DFT results

anisotropic Eliashberg theory in PBEsol run on Ra2AgO4 (space group I4/mmm) finished: Tc obtained by solving the anisotropic Eliashberg equations = 0.2 K
anisotropic Eliashberg theory in PBEsol run on RbZn2Sb2 (space group I4/mmm) finished: Tc obtained by solving the anisotropic Eliashberg equations = 0.0 K
anisotropic Eliashberg theory in PBEsol run on Ca2Ru3CuGe4 (space group P-4m2) finished: Tc obtained by solving the anisotropic Eliashberg equations = 0.2 K